single F-for-O substitution in a low-density model of amorphous InGaZnO4 at 5.53 g/cm³, O site, originally CN = 3 with r(O–Ga) = 1.81, 1.90 Å and r(O–In) = 2.14 Å by DD-PBE0 (remark: a learned potential made the glass; not checked against measurements; one site in one model) => Fermi level, counted upwards from the conduction band minimum, at which the ion takes two electrons and parts into a neutral O vacancy and a distant ion (charge +1) -0.15 eV